Compound  System  Theory  Remark  Result
pristine Ru(0001)  reaction Ru(C6H6)(chd) → C12H13Ru* + H* (by C-H scission; Ru(C6H6)(chd) = (benzene)(1,3-cyclohexadiene)ruthenium) at a full inhibitor layer of (dimethylamino)trimethylsilane (bound by SiMe3(NMe2) → SiC5H14N* + ½ H2; 1.9 per nm²), 1.57 nm² cell  r²SCAN+rVV10  the inhibitors move aside, over an unknown barrier  C–H distance between the reacting atoms in the transition state 1.46 Å; H–Ru distance between the reacting atoms in the transition state 1.71 Å; C–Ru distance between the reacting atoms in the transition state 3.07 Å
gas-phase ion-pair formation e⁻ + GaMe(NMe2) → GaMe⁺ + NMe2⁻ + e⁻  -  r²SCAN-D4//ωB97X-D3(BJ)  not checked against measurements  0 K thermochemical threshold energy 8.91 eV